* Mn3AlAs3 [C222_1, #20]: r2SCAN+rVV10 atomic volume 21.1 Å³ per atom
* NbIr2Zn [I4/mmm, #139]: DFT (r2SCAN) atomic volume 14.8 Å³ per atom
* NaAg3O2F2 [Pbam, #55], spin polarization neglected: DFT (r2SCAN) atomic volume 13.3 Å³ per atom
* YScF6 [P2_1/m, #11]: DFT (r2SCAN) atomic volume 11.6 Å³ per atom
* ZnGaPS [R3m, #160]: DFT (r2SCAN) atomic volume 20.0 Å³ per atom
* ScW2N5 [Cm]: DFT (r2SCAN) atomic volume 13.9 Å³ per atom
* CaAg2VO4 [P-1, #2]: r2SCAN+U atomic volume 15.2 Å³ per atom
* Ag2TaSbO6 [Imma, #74]: DFT (r2SCAN) atomic volume 13.9 Å³ per atom
* TaMoSe4 [Pmmn, #59]: r2SCAN+rVV10 atomic volume 21.5 Å³ per atom
* Mg2IrO4 [Cmmm]: DFT (r2SCAN) atomic volume 11.1 Å³ per atom
* Nb2Mn3Al [P6_3/mmc, #194]: DFT (r2SCAN) atomic volume 14.8 Å³ per atom
* Hg3Cd4Te6I2 [Cm]: r2SCAN+rVV10 atomic volume 35.6 Å³ per atom
* NbCo2As3 [C2/m, #12]: r2SCAN+rVV10 atomic volume 15.0 Å³ per atom
* InVTe3 [R-3m, #166]: r2SCAN+rVV10 atomic volume 31.7 Å³ per atom
* Mn2Rh2C [P4/mmm]: DFT (r2SCAN) atomic volume 12.9 Å³ per atom
* MnGa3O6 [C2/m, #12]: r2SCAN+U atomic volume 10.3 Å³ per atom